Computed values

compound & symmetry & case & functional & remark & result \\
\hline
4-layer stack of MoSi2N4 in AbBcBbA CaAbAaC AbBcBbA BcCaCcB stacking & - & sites lettered from the bottom, anions in capitals & HSE06 on r²SCAN+rVV10 geometries & not checked against measurements & computed band gap 2.10 eV \\
amorphous Nb2O5 & - & reaction Nb-O + CH3OH → Nb-OCH3 + H-O of one molecule with one Nb-O bond, at one 3.39 Å bond picked for a low transition state, with the attacked Nb bonded to 5 O, and the leaving O to 2 Nb at angles of 113° and 134° to the bond & r²SCAN on r²SCAN+rVV10 geometries & the same calculation in r2SCAN+rVV10 missed its lab check on reaction energies; a learned potential made the glass; other bonds change too; the search is unsure in glasses with a metal; the attacked bond doesn't fully break; counted from a lower form of the glass & reaction energy (from the free gas and the empty glass, negative if favourable) -0.18 eV \\
threefold-coordinated Si defect (bonded to three Si) to which F is added, near the interface of HfSiO4 on (001)-oriented Si & - & 0.7 Å into the Si from interface 1, the upper (001) face of Si against HfSiO4 & r2SCAN & one site in one model; shallow levels aren't counted; a lower structure may be missing & stable charge across the gap of Si 0.00 e \\
gas-phase reaction Mg(OAc)2 → Mg(OAc) + OAc & - & - & a collision-limit estimate on ωB97M(2)//PBE0-D3(BJ) & not checked against measurements & log10 of an upper bound on the high-pressure rate constant in s⁻¹ (200 °C) -39.0; log10 of an upper bound on the high-pressure rate constant in s⁻¹ (300 °C) -28.8; log10 of an upper bound on the high-pressure rate constant in s⁻¹ (400 °C) -21.6 \\
BN & - & N primary knock-on atom (PKA), hexagonal BN structure, bonded to 3 B, 192-atom cell at 0 K, at r2SCAN+rVV10's lattice, kicked about 3° off [0001], 88° from pointing at a bonded neighbour, on a line that passes 0.2 Å from the B atom 3.2 Å ahead & r²SCAN molecular dynamics & - & greatest kinetic energy of any other atom (after a recoil of 11.9 eV) 1.1 eV; greatest kinetic energy of any other atom (after a recoil of 14.3 eV) 1.3 eV; greatest kinetic energy of any other atom (after a recoil of 17.2 eV) 1.9 eV; greatest kinetic energy of any other atom (after a recoil of 20.6 eV) 1.7 eV; greatest kinetic energy of any other atom (after a recoil of 24.8 eV) 4.1 eV; greatest kinetic energy of any other atom (after a recoil of 29.7 eV) 7.7 eV \\
pristine Si(100) in the p(2×2) asymmetric-dimer structure & - & band of the N-C stretch of CH2 bonded to C and N (mixed with the C-C stretch of CH3 bonded to C; the lower in wavenumber of 2 such; 2 modes per cell) at the reacting site after the step Hf(NEtMe)4 → Hf(NEtMe)3* + NEtMe*, 1.2 nm² cell & r²SCAN+rVV10 & the product may have lower forms & harmonic wavenumber (intensity-weighted mean) 856 cm-1; harmonic wavenumber with D in place of H 728 cm-1 \\
α-quartz SiO2 & P3221 & Zr on Si's site next to interstitial Li, charge 0, spin 1/2, about C2 symmetry, nucleus: Zr with 4 O at 1.95 to 2.08 Å, part of the defect and with the most spin & DD-PBE0 on HSE06 geometries & hardly checked against measurements for such a metal; the orbital term is left out, and may be large; the isotropic part lacks core polarization & axial ⁹¹Zr hyperfine coupling b (A∥ = a + 2b) 14.6 MHz \\
hexagonal GaN & - & complex formed by aluminum at the gallium position and a gallium-site vacancy, net spin 1 μB at charge -2 and 0 μB at charge -3 & HISS & such values missed their lab check & emission width at 0 K (electron capture at charge -2) 0.46 eV; emission width at 0 K (hole capture at charge -3) 0.44 eV \\
MgO(100) (clean surface) & - & F atom (bonded to B, and to Mg of the surface; one of 2 alike) of intact adsorbed BF3, coverage 0.71 per nm² & r²SCAN on r²SCAN+rVV10 geometries & - & Bader charge of F (ground state) -0.86 e; Bader charge of F (with the core hole, counting its charge) -0.04 e; adsorbate's gain of Bader electrons with the core hole (which overstates the charge transfer) 0.13 \\
Si2H6* → 2 SiH3* reaction on the silicon-terminated (111) surface of the C54 polymorph of TiSi2 carrying 10.3 CH3 nm⁻² & - & 1.36 nm² cell & rev-vdW-DF2 & this method missed its lab check on clean surfaces' barriers; the layer has a lower arrangement that the search missed; the barrier may be too high, as the path starts above the reactants' lowest state; the surface itself rearranges; the program warned about an electronic state; counts from the reactant's rearranged layer; the top may be too high, as its layer is in a higher form than the reactant's; may include a further rebuilding of the surface; the barrier may be too low, as DFT didn't follow the whole path & energy of the transition state relative to the gas-phase reactant 3.19 eV \\
Rh & Fm-3m & adsorbed atomic C on the (111) surface, unreconstructed, with the B step (close-packed, with a triangular microfacet), on the vicinal (332) surface with terraces 12.3 Å wide, one C per 8.0 Å of step, with C at the step, bonded to 2 Rh of the step's edge and 1 Rh of the step's foot & PBEsol & not checked against measurements; on a coarse k-mesh; may be a saddle & energy above its best site at the step 0.86 eV \\
the reaction CH3CCHCCH* → CH2CCHCCH* + H* on Al-terminated NiAl(100) & - & - & rev-vdW-DF2 & - & C-H distance in the transition state (breaking bond) 1.66 Å; magnitude of the transition state's imaginary frequency (rigid slab) 869 cm-1; net Bader charge on the adsorbate in the transition state -3.55 e; zero-point correction to the forward barrier -0.16 eV \\
amorphous In-Ga-Zn oxide (In:Ga:Zn = 2:1:3) & - & hydroxyl's O at interstitial H (charge +1) & r²SCAN with half a core hole & such values missed their lab check; a learned potential made the glass; some sites include a lasting rearrangement of the glass & shift of the onset of the O K-edge absorption (relative to the same atom without the defect, mean over 29 sites) 1.98 eV; shift of the onset of the O K-edge absorption (relative to the same atom without the defect, lowest of 29 sites) 1.07 eV; shift of the onset of the O K-edge absorption (relative to the same atom without the defect, highest of 29 sites) 2.87 eV; scatter (1σ) of the shift of the onset of the O K-edge absorption (over 29 sites) 0.38 eV; shift of the onset of the O K-edge absorption (relative to the same atom without the defect, mean over the 8 sites where it's bonded to 2 In and 1 Zn) 1.90 eV; shift of the onset of the O K-edge absorption (relative to the same atom without the defect, mean over the 3 sites where it's bonded to 3 In) 2.18 eV \\
WBr5* dissociation to WBr4* + Br* on the (112) face of Si-terminated tetragonal WSi2 carrying 4.8 CH3 per nm² & - & 1.24 nm² cell & harmonic transition-state theory on RPBE//rev-vdW-DF2 & the surface itself rearranges; the layer rearranges into a higher form than its reference, and a lower one may exist; may be too fast, as any rise to the separated fragments isn't counted; the reactant is unbound in this method, so this means little & log10 of the forward rate constant in s⁻¹ (200 °C) 9.7; log10 of the forward rate constant in s⁻¹ (300 °C) 10.2; log10 of the forward rate constant in s⁻¹ (400 °C) 10.6 \\
M-phase (P21/c) ZrO2 (-111) film with 5 layers of metal ions and vacuum on both sides & - & with 4 × (O replaced by NH) on each face per 44 Å² cell & one-shot HSE06 on r²SCAN+rVV10 orbitals and geometries & not checked against measurements; sensitive to the arrangement of H; the k-mesh can miss a band edge & electron affinity (from the bulk band edge, mean of both faces) 0.46 eV \\
beta-Ga2O3 & C2/m & S on O's site, charge +1, spin 1/2, on the O site with 3 Ga at a mean 1.91 Å, about C1 symmetry, nucleus: O with 3 Ga at 1.85 to 1.92 Å, 3.24 Å from the atom with the most spin & HSE06 & this charge is never the stable one & isotropic ¹⁷O hyperfine coupling a -10.8 MHz; axial ¹⁷O hyperfine coupling b (A∥ = a + 2b) -4.78 MHz; quadrupole coupling eQVzz/h of ¹⁷O 6.92 MHz; field-gradient asymmetry η 0.17; net spin on the atom (in its Voronoi cell) 0.029 electrons; net s spin on the atom (in its PAW sphere) 0.001 electrons \\